At the PBEsol+D3 level, Bi4Sb4Se6TeS5 [Pm] (remark: doubtful: it includes the strain energy of another functional's geometry) shows a ΔH_mix relative to Bi2Sb2Se3Te3 (R3m) and Bi2Sb2Se3S3 (R3m) of 5.569 meV per atom.